Computed values

1. Mo(110) on BeO(11−20) (wurtzite structure): r²SCAN+rVV10 with HSE06 band edges n-type Schottky barrier 4.96 eV
2. P63/mcm Ti5Si3(10-10) on P-31m CdAs2O6(10-10): r²SCAN+rVV10 with HSE06 band edges (remark: this method failed a lab check: a barrier's change between two metals on one substrate) n-type Schottky barrier 0.25 eV, p-type Schottky barrier 3.97 eV
3. Lu5Si3 on 4H-SiC(000-1): r²SCAN with HSE06 band edges (remark: this method failed its lab check) n-type Schottky barrier 0.85 eV, p-type Schottky barrier 2.29 eV
4. Zr5Ge3(10-10)/MgAl2O4(110): r²SCAN+rVV10 with HSE06 band edges (remark: this method failed a lab check: a barrier's change between two metals on one substrate) n-type Schottky barrier 2.88 eV, p-type Schottky barrier 4.39 eV
5. ScSb on c-BN(110): r²SCAN with HSE06 band edges (remark: this method failed its lab check) n-type Schottky barrier 2.37 eV, p-type Schottky barrier 3.41 eV
6. Pt(100)/WO3(001): r²SCAN+rVV10 with HSE06 band edges (remark: this method failed a lab check: a barrier's change between two metals on one substrate) n-type Schottky barrier -0.29 eV, p-type Schottky barrier 1.96 eV
7. V2AlC on CdZnTe2(001): r²SCAN with HSE06 band edges (remark: this method failed its lab check) n-type Schottky barrier 0.90 eV, p-type Schottky barrier 0.58 eV
8. Ccce AuSn4(001) on Fm-3m CaF2(111): r²SCAN+rVV10 with HSE06 band edges (remark: this method failed a lab check: a barrier's change between two metals on one substrate) n-type Schottky barrier 3.62 eV, p-type Schottky barrier 5.88 eV
9. SrRuO3(100)/SrCN2(01-12): r²SCAN+rVV10 with HSE06 band edges (remark: this method failed a lab check: a barrier's change between two metals on one substrate) n-type Schottky barrier 2.29 eV, p-type Schottky barrier 2.12 eV
10. ErSi on Ge(100): r²SCAN with HSE06 band edges (remark: 4f levels left out) n-type Schottky barrier 0.40 eV, p-type Schottky barrier 0.25 eV
11. a-Ga0.6Al0.4O1.5/ML MoS2 gate stack: r²SCAN with hybrid band edges (remark: a learned potential made the glass; this method failed its lab check) conduction band offset ΔE_c (positive if lower in MoS2) 0.703 eV, valence band offset ΔE_v (positive if lower in Ga0.6Al0.4O1.5) 2.592 eV
12. LaCu2 on GaN(0001): r²SCAN with HSE06 band edges (remark: this method failed its lab check) n-type Schottky barrier 0.59 eV, p-type Schottky barrier 2.56 eV
13. TaO2(100)/cubic CdS(110): r²SCAN+rVV10 with HSE06 band edges (remark: this method failed a lab check: a barrier's change between two metals on one substrate) n-type Schottky barrier -0.19 eV, p-type Schottky barrier 2.30 eV
14. NiGe on InGaAs2(110): r²SCAN with HSE06 band edges (remark: this method failed a lab check: a barrier's change between two contacts on one III–V crystal; this method failed a lab check: a barrier's change between two nitrides or other such compounds on Si or Ge) n-type Schottky barrier -0.07 eV, p-type Schottky barrier 0.59 eV
15. Pm-3m ScAl3(110) on F-43m CdTe(110): r²SCAN+rVV10 with HSE06 band edges (remark: this method failed a lab check: a barrier's change between two metals on one substrate) n-type Schottky barrier 0.24 eV, p-type Schottky barrier 1.05 eV
16. PtTe(0001)/BAs(111)B: r²SCAN+rVV10 with HSE06 band edges (remark: this method failed a lab check: a barrier's change between two metals on one substrate) n-type Schottky barrier 1.27 eV, p-type Schottky barrier 0.48 eV
17. YAu on GaN(0001): r²SCAN with HSE06 band edges (remark: this method failed its lab check) n-type Schottky barrier 1.16 eV, p-type Schottky barrier 1.99 eV
18. Bi(01-12)/BaAgSb(10-10): r²SCAN+rVV10 with HSE06 band edges (remark: this method failed a lab check: a barrier's change between two metals on one substrate) n-type Schottky barrier 0.58 eV, p-type Schottky barrier -0.23 eV
19. CoSi2(001)/Si(001) interface with 1/2 ML of Co and S substituted for Si, 1.69·10¹⁴ at./cm²: DFT-r2SCAN (remark: another sort of site lies lower; a lone dopant may differ; an idealized interface; this method failed its lab check) Schottky barrier height for electrons 0.56 eV, p-type SBH 0.22 eV
20. Bi(01-12)/Cu3PSe4(110): r²SCAN+rVV10 with HSE06 band edges (remark: this method failed a lab check: a barrier's change between two metals on one substrate) n-type Schottky barrier 0.32 eV, p-type Schottky barrier 0.75 eV
21. GdSi2 on AlN(000-1): r²SCAN with HSE06 band edges (remark: this method failed its lab check; 4f levels left out) n-type Schottky barrier 3.21 eV, p-type Schottky barrier 2.40 eV
22. NbPd3(101)/BaTi2O5(10-1): r²SCAN+rVV10 with HSE06 band edges (remark: this method failed a lab check: a barrier's change between two metals on one substrate) n-type Schottky barrier 0.38 eV, p-type Schottky barrier 3.19 eV
23. YIn3 on BeTe(001): r²SCAN with HSE06 band edges (remark: this method failed its lab check) n-type Schottky barrier 1.39 eV, p-type Schottky barrier 1.01 eV
24. ZrN on InP(100): r²SCAN with HSE06 band edges (remark: this method failed a lab check: a barrier's change between two contacts on one III–V crystal; this method failed a lab check: a barrier's change between two nitrides or other such compounds on Si or Ge) n-type Schottky barrier 0.37 eV, p-type Schottky barrier 0.96 eV